First-principles data

| Crystal | Space group | Case | Method | Result |
|---|---|---|---|---|
| IrTaO4 | I41md | - | r²SCAN | electron self-trapping energy 0.13 eV; electron polaron level depth (E_CBM − ε_pol) 0.84 eV |
| Mg2GeO4 | Pnma | - | HSE | ΔH_f -2.41 eV atom⁻¹ |
| Al3Si11C10N4 | P-4m2, tetragonal | - | GGA-PBEsol | cell volume per atom 10.3 Å^3/atom |
| FeSiN2 | Pna21, orthorhombic | - | HSE | computed bandgap 3.44 eV |
| Ga2Cu9Pt4Ir | I4/mmm, tetragonal | - | r2SCAN+rVV10 | bulk modulus K 205 GPa |
| Al2InPd5 | Pbam, orthorhombic | - | r2SCAN+rVV10 | magnetization M 0.00 Bohr magnetons per atom |
| Ga2InOs | P-421m, tetragonal | - | r2SCAN+rVV10 | cell volume per atom 19.3 Å^3/atom |
| Rh2Pt2La7KTe6 | P-3m1, trigonal | - | r2SCAN+rVV10 | theoretical density 7.17 g/cm³; ΔE vs. competing phases 50 meV/atom; cohesive energy 5.34 eV atom⁻¹; DOS at the Fermi level 0.48 per eV per atom |
| Cs4AsCl3 | P21, monoclinic | (10-2) face | r2SCAN+rVV10 | surface energy γ 0.20 J/m² |
| Al2Fe3Si4 | Cmcm, orthorhombic | - | r²SCAN | bulk modulus K 191 GPa |
| schafarzikite-type CoAs2O4 | - | - | r2SCAN+U | cell volume per atom 14.2 Å^3/atom |
| Al3CoNb2 | P4332, cubic | - | r²SCAN | ΔH_f -0.49 eV atom⁻¹ |
| La12Cu11Sb16 | P-4 | (121) surface | r²SCAN | surface energy γ 0.95 J/m² |
| NaNd2Co2Si2 | I4/mmm | - | r2SCAN+rVV10 | cell volume per atom 21.7 Å^3/atom |
| Ti3Ru3AlBi | I-4m2 | - | r²SCAN | magnetization M 0.00 Bohr magnetons per atom |
| Bi2Sr4O | I4/mmm, tetragonal | - | r2SCAN+rVV10 | ΔH_f -1.42 eV atom⁻¹ |